Simulation summary

MgZn$_{3}$O$_{4}$ (space group Cm, #8)
functional: the study of doping limits (r²SCAN, against HSE06's band edges)
n-type doping limit below the CBM: -1.53 eV
p-type doping limit above the VBM: 0.25 eV
lower of the two doping limits, each measured into the gap from its band edge: -1.53 eV

Cd$_{2}$Sn$_{2}$SbP$_{3}$ (space group C2, #5)
functional: the study of doping limits (r²SCAN+rVV10, against HSE06's band edges)
n-type doping limit below the CBM: -0.31 eV
p-type doping limit above the VBM: 0.07 eV

Y3ONS2 (space group C2/m)
functional: the study of doping limits (r²SCAN, against HSE06's band edges)
n-type doping limit below the CBM: 0.01 eV
p-type doping limit above the VBM: 1.89 eV

ZnHfN$_{2}$ (space group P3m1, #156)
functional: the study of doping limits (r²SCAN, against HSE06's band edges)
n-type doping limit below the CBM: 1.101 eV
p-type doping limit above the VBM: 1.19 eV

Ag$_{2}$WO$_{4}$ (space group P$\bar{1}$, #2)
functional: the study of doping limits (r²SCAN, against HSE06's band edges)
n-type doping limit below the CBM: 1.20 eV
p-type doping limit above the VBM: 0.99 eV

HgIn4As4Se (space group R3m)
functional: the study of doping limits (r²SCAN+rVV10, against HSE06's band edges)
n-type doping limit below the CBM: -0.648 eV
p-type doping limit above the VBM: 0.71 eV

chalcopyrite AgGaTe$_{2}$
functional: the study of doping limits (r²SCAN, against HSE06's band edges)
n-type doping limit below the CBM: 0.33 eV
p-type doping limit above the VBM: -0.31 eV

Pr$_{2}$Ti$_{2}$O$_{5}$S$_{2}$ (space group I4/mmm, #139)
functional: the study of doping limits (r²SCAN, against HSE06's band edges)
n-type doping limit below the CBM: -0.83 eV